A (100)-oriented surface of orthorhombic AgScSe2 (space group No. 19) (7.9 Å thick film) was studied in r²SCAN, where its electron affinity equals 4.0 eV.
Within DFT-LDA, a (100)-oriented surface of monoclinic Pb4S2SeTe (space group No. 12) (21.1 Å thick film) is found to have an electron affinity of 4.6 eV.